| compound | method | valence band offset (ZnO relative to AlGa3N4) [eV] | conduction band offset (ZnO relative to AlGa3N4) [eV] |
|---|---|---|---|
| P63mc ZnO(11-20) on Cm AlGa3N4(010) [wurtzite (11-20)] | r²SCAN+rVV10 with HSE06 band edges | -0.649 | -1.86 |